DFT results

- monoclinic hafnium(IV) oxide, substitutional Sc on the Hf site adjacent to substitutional Sr on the Hf site: PBE0 binding energy (positive if they attract) (Sc_Hf(-1) + Sr_Hf(-2) → Sc_Hf–Sr_Hf(-3)) -0.33 eV
- baddeleyite (zirconium(IV) oxide), substitutional Ge on the Zr site adjacent to substitutional La on the Zr site: HSE binding energy (positive if they attract) (Ge_Zr(0) + La_Zr(0) → Ge_Zr–La_Zr(0)) 0.98 eV, binding energy (positive if they attract) (Ge_Zr(0) + La_Zr(-1) → Ge_Zr–La_Zr(-1)) 0.59 eV, binding energy (positive if they attract) (Ge_Zr(-2) + La_Zr(-1) → Ge_Zr–La_Zr(-3)) -0.14 eV
- hafnium zirconate (space group Pc), substitutional La on the Hf site adjacent to substitutional Si on the Hf site, compositionally ordered alloy: r²SCAN (remark: La_Hf–Si_Hf(-1) can rearrange into a lower defect) binding energy (positive if they attract) (La_Hf(-1) + Si_Hf(0) → La_Hf–Si_Hf(-1)) 0.68 eV